* C on O's site with added H near the interface of amorphous Al2O3 on β-Ga2O3(-201), 0.8 Å into the β-Ga2O3 from interface 1: HISS (remark: one site in one model; the passivant doesn't stay bonded at the defect; the defect moves or rebonds away from this site; includes a wider rearrangement of the stack; an unsure charge correction; the same calculation in HSE06 missed its lab check) ε(+7/+5) − E_VBM(β-Ga₂O₃) 3.19 eV